DFT results

Q: What does DD-r2SCAN give for B on C's site in 3C-SiC (space group F-43m) (net spin 2 μB at charge +1 and 1 μB at charge 0) (remark: such values missed their lab check)?
A: The reorganisation energy λ for q = +1, starting at the q = 0 equilibrium geometry is 0.30 eV, the SHR in charge state +1, from the geometry of charge state 0 is 4.6, the ħΩ (charge +1, +1/0 configuration coordinate) is 55 meV, the reorganisation energy λ for q = 0, starting at the q = +1 equilibrium geometry is 0.39 eV, the SHR in charge state 0, from the geometry of charge state +1 is 5.4 and the ħΩ (charge 0, +1/0 configuration coordinate) is 66 meV.